diamond cubic Si (space group Fd-3m), interstitial Ir, charge 0, spin 1/2, about Cs symmetry, nucleus: Si with 4 Si at 2.33 to 2.52 Å and 1 Ir at 2.44 Å, 3.96 Å from the atom with the most spin, mean of 2 alike; DD-PBE0 on HSE06 geometries (remark: the isotropic part lacks core polarization); ²⁹Si Fermi contact term: 3.76 MHz; ²⁹Si dipolar hyperfine coupling T (A∥ = a_iso + 2T): -2.75 MHz